DFT results

With a mean-field microkinetic model on optB88-vdW//rev-vdW-DF2 (worse than guessing on published processes), we obtain for thermal ALD of rhodium on Rh(111) with Rh(N,N'-dimethylacetamidinate)(CO)2 followed by H2 (doses: 10 Pa for 2 s then 100 Pa for 10 s, with 5 s purges, Me-amd: N,N'-dimethylacetamidinate) (remark: this model missed its lab check; the model has no sink for the precursor's carbon, so any that stays limits growth; no growth of Rh; that may be false, as this functional puts deposition too far uphill) a net growth per cycle (GPC) of Rh at 100 °C of 0.012 atoms/nm² and a net growth per cycle (GPC) of Rh at 200 °C of 0.035 atoms/nm².